Task: estimate the optB88-vdW//rev-vdW-DF2 result for Ru(CO)4 adsorbed on Ru(0001) (remark: the same calculation in rev-vdW-DF2 missed its lab check on binding energies; some starts fell apart, so it may be short-lived).
Answer: Gibbs free energy change on adsorption (harmonic) at 200 °C and 10 Pa -2.42 eV, Gibbs free energy change on adsorption (harmonic) at 300 °C and 10 Pa -2.11 eV and Gibbs free energy change on adsorption (harmonic) at 400 °C and 10 Pa -1.80 eV

Task: estimate the rev-vdW-DF2 result for MoOBr4 on the Mo/Si-terminated (110) surface of tetragonal MoSi2 (remark: this method missed its lab check on binding energies).
Answer: Gibbs free energy change on adsorption (harmonic) at 200 °C and 10 Pa -4.15 eV, Gibbs free energy change on adsorption (harmonic) at 300 °C and 10 Pa -3.87 eV and Gibbs free energy change on adsorption (harmonic) at 400 °C and 10 Pa -3.59 eV